First-principles data

| Crystal | Space group | Case | Theory | Remark | Theoretical Eg^dir [eV] | experimental value |
|---|---|---|---|---|---|---|
| ScAlN2 | R-3m | - | BLYP | - | 2.690 | - |
| sodium tantalum oxide | No. 148 | - | mBJ | - | 6.146 | NaTaO3 (orthorhombic, Pnma): band gap 4.1 eV (direct) |
| B₄N₃P | No. 166 | shear strain of +1.5% between the [1-100] and [11-20] directions | HSE06@PBE | - | 3.904 | - |
| WSeTe | - | ultrathin sheet, in-plane strain: -2%, biaxial | PBE0@PBE | - | 3.013 | - |
| ordered Mg₀.₅Zn₀.₅SiN₂ | No. 7 | at a pressure of 20 GPa | HSE06@PBE | - | 6.334 | - |
| TlI | - | sheet, +2% biaxial strain in its plane | PBEsol | - | 2.631 | - |
| hexagonal tripotassium antimonide | - | - | GW (G₀W₀@PBE) | - | 0.831 | band gap 1.1 eV (α) |
| NaBeAs | No. 216 | - | AM05 | - | 2.030 | - |
| Ba3CaTa2O9 | P63/mmc | - | rSCAN | - | 3.914 | - |
| antimony tritelluride | - | ultrathin sheet, in-plane strain: -2%, biaxial | HSE06@PBE | - | 1.298 | - |
| ordered Sr₀.₅Ca₀.₅ZrO₃ | No. 44 | at a pressure of 10 GPa | LAK | - | 4.628 | - |
| SrPb₂Zr₃O₉ | No. 38 | cell parameters taken from CaPb₂Zr₃O₉ | PBE | - | 3.366 | - |
| antifluorite dimagnesium silicide | - | - | WC | doubtful: the gap is so narrow that the bands may be crossed or inverted | 1.846 | smallest direct gap 2.1 eV (fluorite, Γ15 to Γ1 transition, from optical spectra) |
| ordered AuGa₀.₅Al₀.₅S₂ | No. 82 | - | HSE06@PBE | - | 1.191 | - |
| Zn2TeS | P-4m2 | - | PBEsol | - | 0.789 | - |
| Mg₃SSeTe | No. 156 | - | PBE+D3(BJ) | - | 1.535 | - |